{"formula": "TiTaNbRh", "sg": "P4mm", "xc": "r2SCAN", "volume [Å³/atom]": 16.4}
{"formula": "FeSi3", "sg": "P2_1/m", "xc": "r2SCAN", "volume [Å³/atom]": 13.6}
{"formula": "CePd2Ge", "sg": "Pnma", "xc": "r2SCAN", "volume [Å³/atom]": 19.4}
{"formula": "VNi4Ga3", "sg": "P4/mmm", "xc": "r2SCAN", "volume [Å³/atom]": 12.0}
{"formula": "Pd2GaTe", "sg": "P2_1/c", "xc": "r2SCAN", "volume [Å³/atom]": 19.0}
{"formula": "CaLa3Ti4O12", "sg": "Pm", "xc": "r²SCAN+U", "volume [Å³/atom]": 12.2}
{"formula": "CaLaPd2Pt6B2", "sg": "P6/mmm", "xc": "r2SCAN", "volume [Å³/atom]": 16.3}
{"formula": "KTcCl3", "sg": "C2/c", "xc": "r²SCAN+rVV10", "volume [Å³/atom]": 24.6}